Ti2AlC (space group P63/mmc), B trapped at a vacancy of Al, B next to 4 Al and 4 Ti, including the vacancy's formation, B taken from B2H6 with release of H2, removed Al referred to the pure element
functional: RPBE on rescaled r2SCAN geometries
remark: not checked against measurements
solution energy (without zero-point energy): 2.49 eV
solution energy (with zero-point energy from r2SCAN): 2.10 eV

gaseous ZnEt2(NH3), name: amminediethylzinc
functional: binary-encounter-Bethe (BEB) theory on Hartree-Fock orbitals with an ωB97M-V threshold
remark: not checked against measurements
peak total electron-impact ionization cross section: 17.7 Å²
electron energy at the peak of the ionization cross section: 76 eV

bixbyite In2O3 (space group Ia-3), Fe on In's site, on the In site with 6 O neighbours at a mean 2.18 Å, net spin 3 μB at charge +2 and 4 μB at charge +1, in a metastable form at charge +1
functional: HSE06
mass-weighted displacement ΔQ between the charge states (+2/+1): 2.38 amu^½ Å
largest displacement of an atom between the charge states (+2/+1): 0.26 Å

amorphous SiO2 with 4.1 OH per nm², reaction O-H* + InCp → O-In* + CpH (InCp = (cyclopentadienyl)indium), 1.45 nm² cell
functional: HSE06-D3(BJ)//r2SCAN+rVV10
remark: r2SCAN+rVV10 missed its lab check on barriers; one patch of a glass that a learned potential made; the adsorbed and transition states count from slightly different forms of the surface; the slab has a lower form
activation barrier (from the adsorbed state): 0.89 eV